DFT results

* Sn3Se3S in P21/m, monoclinic: r2SCAN+rVV10 unit-cell parameter a 8.914 Å, b-axis lattice constant 3.955 Å, lattice parameter c 10.58 Å, volumetric mass density 5.671 g/cm3, mean NN distance 2.659 Å, conventional unit cell angle β 101.1 deg